Simulation summary

LAK with a full core hole on r2SCAN geometries predicts that an O atom (of a hydroxyl; neighbours In at 2.11 Å (which has 6 O), In at 2.14 Å (6 O); H at 0.980 Å; 0.98 Å from the defect) at interstitial H (charge +1; as a hydroxyl; nearest metals In at 2.6 Å, Zn at 2.6 Å, In at 2.6 Å, Ga at 2.7 Å and Zn at 2.9 Å) in amorphous InGaZnO4 quenched at 3 K/ps (1 eV broadening applied, energy calibrant: measured ZnO peak) (remark: not checked against measurements; a learned potential made the glass; includes a lasting rearrangement of the glass) has a σ_peak (O K-edge absorption, 1st of 3 peaks) of 0.98 Mb, a maximum cross-section σ_max of O K-edge absorption peak 2 of 3 of 1.28 Mb and an O K-edge XANES peak cross-section (peak 3 of 3) of 0.34 Mb.